Computed values

[r2SCAN meta-GGA] Hf3N6Si2 (R-3m): average volume per atom = 11 Å3/atom
[r2SCAN meta-GGA] LiNaO (P4/nmm): net magnetization = 0.0 Bohr magnetons per atom
[r²SCAN+rVV10] Ag2MgSiTe4 (I-42m): average volume per atom = 31 Å3/atom
[r2SCAN meta-GGA] C2N5Ti8 (Immm): net magnetization = 0.0 Bohr magnetons per atom
[r2SCAN meta-GGA] Ru7Ta(0001) surface (P-6m2): surface energy σ = 2.6 J/m2
[r2SCAN meta-GGA] Ag3CdO4(211) surface (Pm-3n): work function φ = 5.3 eV
[r2SCAN meta-GGA] HfO10Sn4(100) surface (Pmma): surface energy σ = 1.3 J/m2
[r2SCAN meta-GGA] CaMn2P2 (P-3m1): average volume per atom = 19 Å3/atom
[r2SCAN meta-GGA] H9Pd3Y2 (P6/mmm): average volume per atom = 14 Å3/atom
[r2SCAN meta-GGA] BaIn2Pt(112) surface (Cmcm): surface energy σ = 0.7 J/m2
[r²SCAN+U] barium iron tantalate (P4/mmm): elastic shear modulus = 102 GPa, elastic modulus = 254 GPa
[r2SCAN meta-GGA] CsRh4Ge2As (P4/nmm): mass per unit volume = 7.52 g/cm³, energy relative to the most stable decomposition products = 31 meV/atom, cohesive energy (E_coh) = 4.66 eV/atom, density of states at the Fermi level = 0.35 per eV per atom
[r2SCAN meta-GGA] MoReIr2 (Cmcm): mass per unit volume = 19.10 g/cm³, energy relative to the most stable decomposition products = -34 meV/atom, cohesive energy (E_coh) = 7.22 eV/atom, density of states at the Fermi level = 0.47 per eV per atom
[r2SCAN meta-GGA] CmZnPO (R-3m): average volume per atom = 17 Å3/atom
[r²SCAN+rVV10] F7In2Tl (Imm2): single-particle level of the hole polaron measured from the VBM = 2.92 eV, hole self-trapping energy = 1.44 eV
[r2SCAN meta-GGA] Mo5P6 (Pm): heat of formation = -0.6 eV/atom
[r2SCAN meta-GGA] GaZr2AsTeS (P-4m2): mass per unit volume = 6.42 g/cm³, energy relative to the most stable decomposition products = 36 meV/atom, cohesive energy (E_coh) = 4.88 eV/atom, density of states at the Fermi level = 0.13 per eV per atom
[HSE06 with spin-orbit coupling where it matters, at 300 K] indium(III) phosphate (Pnma), carriers: electrons: HSE06 electron DOS mass = 0.42 m_0
[r²SCAN+rVV10] NaBa2La5Zn18Si6 (P4/mmm): heat of formation = -0.4 eV/atom
[r2SCAN meta-GGA] Al2Bi2KN3Ti8 (P4/mmm): incompressibility = 73 GPa
[r2SCAN meta-GGA] La2Se4Sr(321) surface (I-42d): surface energy σ = 0.6 J/m2
[HSE06 hybrid DFT] AgAlS6Te2Zn6 (Cm): calculated smallest direct gap = 2.80 eV, calculated SOC-corrected band gap = 2.73 eV
[DD-r²SCANH with spin-orbit coupling] LuAP (Pnma): smallest vertical gap relative to the band gap Eg, both from DD-r2SCANH = 0.00 eV
[r2SCAN meta-GGA] GaLi2Ta (P4mm): heat of formation = 0.0 eV/atom